Calculated properties

V_O with added S near the a-HfO2/a-In3GaZn2O8 interface (0.1 angstroms inside the HfO2 (amorphous) from interface 1) was studied in hybrid DFT (HSE06) (remark: one site in one model; the defect moves or rebonds away from this site; its depth differs with its charge), where its IAO charge of the S atom, charge state +4 equals 1.00 e.